Simulation summary

| formula | space group | system | method | remark | result | measured |
|---|---|---|---|---|---|---|
| Al2PAs | R3m | - | PBE+D4 | - | elastic constant C13 40.73 GPa; elastic constant C33 159.2 GPa; elastic constant C44 39.52 GPa | - |
| TaBiBr₈ | P2/m | - | PBE+D3(BJ) | doubtful | mean electronic relative permittivity 6.249; long-wavelength refractive index (mean over directions) 2.500 | - |
| orthorhombic TiBaO₃ | - | under biaxial strain of +2.4% in the (001) plane | PBE | doubtful: the result may have an error that comes from the set-up or the analysis | electron effective mass 1.20 m_e | unstrained TiBaO3 (phase not stated): electron mass 10 m_e (smallest effective mass, slightly oxygen-deficient) |
| ordered In₀.₇₅Ga₀.₂₅Te | I422 | -0.8% axial strain in the [001] direction | PBEsol | - | energy relative to the unstrained cell 0.370 meV/atom; uniaxial stress, positive in tension -0.471 GPa | - |
| ordered Mg₀.₂₅Cd₀.₅Zn₀.₂₅Se | Amm2 | - | PBEsol | - | lattice constant a 4.195 Å; lattice constant b 8.410 Å; lattice constant c 11.86 Å; density 5.004 g/cm³; mean distance to the nearest neighbour 2.522 Å; shortest distance from Cd to its first shell of neighbours 2.613 Å | - |
| Hf₂BiNaO₆ | P4/mmm | - | GW (G0W0@PBE) | - | calculated smallest direct gap 3.629 eV | - |
| Al₅InP₂As₄ | Pmm2 | under biaxial strain of +2.4% in the (010) plane | r²SCAN | - | electron effective mass 0.32 m_e | - |
| LiSbS2 | R3m | - | PET-MAD-S 1.6 (machine-learned potential) | - | elastic constant C11 48.95 GPa; elastic constant C12 57.63 GPa; elastic constant C13 11.60 GPa; elastic constant C33 28.44 GPa; elastic constant C44 12.61 GPa | - |
| ordered Sn₀.₂₅Ge₀.₂₅Si₀.₅O₂ | P1 | +0.75% axial strain in the [001] direction | PBE | doubtful | hole mass (harmonic mean over directions) 5.859 m_e | - |
| ordered Ge₀.₂₅Si₀.₇₅O₂ | Immm | under biaxial strain of +3% in the (010) plane | PBEsol | - | lowest optical phonon at the zone centre (negative if imaginary) 195.5 cm⁻¹ | - |
| Rb₂TeO₃ | C2/m | under biaxial strain of -1% in the (010) plane | PBEsol | - | lattice constant a 11.51 Å; lattice constant b 6.486 Å; lattice constant c 7.380 Å; density 4.203 g/cm³; mean distance to the nearest neighbour 2.208 Å; shortest distance from O to its first shell of neighbours 1.867 Å | - |
| Zn₂FeRu | P4/mmm | P = 6 GPa | PBEsol | - | density of states within about 0.2 eV of the Fermi level 0.723 states/eV per atom; mean Fermi velocity 3.767 10⁵ m/s; spin polarisation near the Fermi level -51.52 %; largest spin moment on one atom 2.567 μB | - |
| Pt₅PdGe₃ | Amm2 | P = 4 GPa | PBEsol | - | density of states within about 0.2 eV of the Fermi level 0.224 states/eV per atom | - |
| Ti₂WHfO₈ | Pm | -1.5% axial strain in the [100] direction | r²SCAN | - | longest distance from W to its first shell of neighbours 2.039 Å; mean transverse strain 0.575 % | - |
| cassiterite (SnO₂) | - | - | PBE | - | calculated smallest direct gap 0.935 eV | band gap 3.54 eV (tetragonal, 300 K) |
| Mo₃NbS₇Se | Pm | - | r2SCAN+D3(BJ) | - | volume 18.5 Å³/atom | - |